Computed values

With PET-MAD-S 1.6 (machine-learned potential), we obtain for Li2MgGa (P63/mmc) a formation enthalpy of -0.2 eV per atom. With PBEsol, we obtain for orthorhombic ZnGeN2 (Pna21) an energy difference ΔE with respect to the P21/c phase of -78.39 meV per atom.